| Crystal | Symmetry | System | Functional | Remark | Result |
|---|---|---|---|---|---|
| Ru1 Si1 | #221 | Na diffusing by the vacancy mechanism, substitutional on the Si site, paired with a Si vacancy, chemical potentials limited by the elemental phases or spontaneous vacancy formation, competing compounds neglected | optB86b-vdW on r2SCAN geometries | the same calculation in r2SCAN missed its lab check; may not be converged with the cell's size; diffusion in real samples may be far faster | activation energy of diffusion with equilibrium vacancies (Ru-rich) 2.50 eV; activation energy of diffusion with equilibrium vacancies (Si-rich) 3.10 eV |
| Ni2 Si1 | #62 | Nb diffusing by the vacancy mechanism, Ni sublattice, paired with V_Ni, lattice parameters b < a < c, rich limits at the elemental references or the onset of spontaneous vacancy formation, other compounds not considered | DFT-r2SCAN | this method missed its lab check; diffusion in real samples may be far faster | activation energy of diffusion with equilibrium vacancies (Ni-rich) 2.72 eV; activation energy of diffusion with equilibrium vacancies (Si-rich) 1.93 eV |
| Si2 Zr1 | #63 | Be diffusing by the vacancy mechanism, replacing Si, paired with a vacancy on the Si sublattice, axis lengths c < a < b, element-rich limits from the pure elements or spontaneous vacancy formation, ignoring other compounds | optB86b-vdW on r2SCAN geometries | the same calculation in r2SCAN missed its lab check; diffusion in real samples may be far faster | activation energy of diffusion with equilibrium vacancies (Zr-rich) 1.51 eV; activation energy of diffusion with equilibrium vacancies (Si-rich) 2.51 eV |
| W | #223 | Mn diffusing by the vacancy mechanism, substitutional on the W site, paired with V_W | optB86b-vdW on r2SCAN geometries | the same calculation in r2SCAN missed its lab check on differences between solutes | activation energy of diffusion with equilibrium vacancies 6.29 eV; activation energy of diffusion at a fixed vacancy concentration 2.68 eV |